Computed values

Formula  Space group  Method  Result
NiV3(PO4)6  P1, no. 1  r²SCAN+U  N_V (300 K) 2.7e+20 cm⁻³; separation of the two highest valence bands in the VBM spin channel 0.28 eV; energy distance to the opposite-spin VBM 0.37 eV
C24H22Mn3N28  C2, no. 5  r²SCAN+rVV10  N_V (300 K) 4.5e+20 cm⁻³; separation of the two highest valence bands in the VBM spin channel 0.20 eV; energy distance to the opposite-spin VBM 0.41 eV
C24H32N10NiO10  P-1, no. 2  r²SCAN+rVV10  N_V (300 K) 3.8e+20 cm⁻³; separation of the two highest valence bands in the VBM spin channel 0.02 eV; energy distance to the opposite-spin VBM 0.07 eV
vanadium(IV) oxide(M1)  -  r²SCAN+U  N_V (300 K) 1.1e+20 cm⁻³; separation of the two highest valence bands in the VBM spin channel 0.00 eV; energy distance to the opposite-spin VBM 0.85 eV
Tl2CeAs2O6  C2/m  r²SCAN+rVV10  N_V (300 K) 3.2e+19 cm⁻³; energy separation between the two highest valence bands 1.14 eV
KYbMo2O8  Pbcn  r²SCAN  N_V (300 K) 1.6e+20 cm⁻³; separation of the two highest valence bands in the VBM spin channel 0.00 eV; energy distance to the opposite-spin VBM 0.14 eV
C22H28CoN2O10  P-1, no. 2  r²SCAN+rVV10  N_V (300 K) 6e+20 cm⁻³; separation of the two highest valence bands in the VBM spin channel 0.12 eV; energy distance to the opposite-spin VBM 0.49 eV
TiP3O9 (titanium metaphosphate)  Cc, no. 9  r²SCAN+U  N_V (300 K) 1e+21 cm⁻³; separation of the two highest valence bands in the VBM spin channel 0.00 eV; energy distance to the opposite-spin VBM 2.88 eV